Computed values

RPBE gives AlSb (F-43m) (in tension along [111], other stresses relaxed) (remark: the same calculation in r2SCAN missed its lab check) an ideal tensile strength σ_ideal at the first Cauchy stress maximum of 8.84 GPa.

r2SCAN+rVV10 with HSE06 band edges + a hydrogenic model with r2SCAN's band mass gives substitutional boron on the lead site (B(Pb)) in clausthalite (PbSe) (remark: spin-orbit coupling matters here, and is left out; this method missed its lab check) a (+1/0) defect level above the top of the valence band of 0.72 eV and a donor ionization energy (+1/0) of 0.00 eV.

CCSD(T)//ωB97X-D3(BJ) predicts that the gas-phase ion-pair formation e⁻ + Si(SiMe3)Cl3 → Si(SiMe3)Cl2⁺ + Cl⁻ + e⁻ (remark: not checked against measurements) has a thermochemical threshold at 0 K of 7.86 eV.

B3LYP-D4/C-PCM gives the second transition state in the aqueous cleavage of the Zn-O bond of Zn(OH)(H2O)2-OSn(OH)3 (a cluster model of an oxide of In, Ga, Zn or Sn, such as IGZO or ITO) by oxalic acid (3 further explicit waters, etchant at 1 mol/L, a path on which the metal first binds the new group; at this point: Zn-O forms) a magnitude of the imaginary frequency ν‡ of 39 cm-1 and an entering group–reaction centre–leaving group angle of 70 °.

r2SCAN+rVV10 predicts that Sr/Zr co-doped zinc-blende AlN (4.17% Sr and 4.17% Zr, as fractions of cation sites) (no applied stress, one SQS realization with cell contents Al44Sr2Zr2N48) has a cell volume divided by the number of cation sites of 21.84 Å^3.

RPBE+D4 predicts that Al diffusion along the coincidence interface of Cu(111) with two sheets of 2H-MoS2 (19:12 lattice match, 6.6° rotation, strains of -0.2% and -0.2% in MoS2) (remark: the same calculation in r2SCAN missed its lab check; an idealized interface) has an E_a along [-101], with any defect formation energy included of 1.91 eV, an E_a along [1-21], with any defect formation energy included of 1.91 eV, a minimum activation energy over directions, referenced to bulk diffusion of -0.53 eV and an activation energy in the easiest direction minus the bulk value, plus the segregation energy of -0.49 eV.

TASK on r2SCAN geometries predicts that Te-doped Si3Ge (P-4m2, 0.521% of Si sites substituted, 1.9×10²⁰ cm⁻³) (ordered alloy, charge-neutral dopants repeated periodically, Si_2Ge_2-coordinated site, cell at the pristine-host r2SCAN lattice, site symmetry mm2 (C2v), spin-orbit omitted) (remark: the same calculation in HSE06 missed its lab check; another form is close in energy, and other methods may prefer it; its carriers are neither clearly free nor bound) has a computed doped-minus-undoped band gap difference using the host-like band edges of -0.030 eV.

LDA gives Er-doped polar orthorhombic ZrO2 (Pca2₁) with Er on 6.25% of cation sites and charge-compensating vacancies on 1.56% of O sites ((001)-oriented film at +2% epitaxial strain, biaxial, one Zr30Er2O63 special quasirandom structure, uniform switching through the Pbcm phase, oxygen ions passing through the cation planes) (remark: not checked against measurements) an energy barrier for polarization reversal of 130.9 meV per formula unit, a relative energy of the reversed state (initial state = 0, dopants not redistributed) of 2.5 meV per formula unit and a P_sp (half the switching charge along c) of 67.0 μC/cm².